r2SCAN+rVV10 run on tetragonal Ga3Zn2Li2P5 (I-4m2) finished: ρ = 3.98 g cm⁻³, energy relative to competing phases = 66 meV per atom, atomization energy per atom = 3.30 eV/atom
DFT-r2SCAN run on hexagonal Bi2FeHf6 (P-62m) finished: ρ = 13.31 g cm⁻³, energy relative to competing phases = 14 meV per atom, atomization energy per atom = 5.47 eV/atom, electronic DOS g(E_F) = 0.66 per eV per atom
DFT-PBEsol run on cubic OsTiS (F-43m) finished: ρ = 9.53 g cm⁻³, electronic DOS g(E_F) = 0.10 per eV per atom
r2SCAN+rVV10 run on rhombohedral GaLaSe2 (R-3m) finished: ρ = 5.23 g cm⁻³, energy relative to competing phases = 210 meV per atom, atomization energy per atom = 4.60 eV/atom
DFT-r2SCAN run on orthorhombic CuZrHf (Fmmm) finished: ρ = 9.85 g cm⁻³, atomization energy per atom = 5.42 eV/atom, electronic DOS g(E_F) = 0.941 per eV per atom
DFT-r2SCAN run on hexagonal Al2Os3La (P6/mmm) finished: ρ = 11.93 g cm⁻³, energy relative to competing phases = 114 meV per atom, atomization energy per atom = 6.18 eV/atom, electronic DOS g(E_F) = 0.69 per eV per atom
r2SCAN+rVV10 run on hexagonal AcBr2F (P63/mmc) finished: ρ = 5.85 g cm⁻³, energy relative to competing phases = 8 meV per atom, atomization energy per atom = 5.05 eV/atom
DFT-r2SCAN run on cubic Cu3La3P4 (I-43d) finished: ρ = 6.15 g cm⁻³, energy relative to competing phases = 158 meV per atom, atomization energy per atom = 4.70 eV/atom
r2SCAN+rVV10 run on orthorhombic MnK2Te2 (Ibam) finished: ρ = 3.64 g cm⁻³, energy relative to competing phases = -37 meV per atom, atomization energy per atom = 3.14 eV/atom
DFT-r2SCAN run on tetragonal ordered Ba0.25Sr0.5Ca0.25 (P4/mmm) finished: ρ = 2.67 g cm⁻³, atomization energy per atom = 1.90 eV/atom
DFT-r2SCAN run on trigonal ordered In0.5Al0.5WO4 (P-3m1) finished: ρ = 5.39 g cm⁻³, energy relative to competing phases = 77 meV per atom, atomization energy per atom = 6.04 eV/atom
DFT-PBE run on KLi3O2 (I4/mmm) finished: ρ = 2.11 g cm⁻³, energy relative to competing phases = 141 meV per atom, atomization energy per atom = 3.48 eV/atom